First-principles data

Pr5C2Br8 (space group P-1) by r2SCAN+rVV10 (remark: 4f levels left out) => energy above hull 0.0 meV/atom, density 4.95 g/cm³
Na4CdU3N8 (space group R-3m) by r²SCAN => volume 14.4 Å³ per atom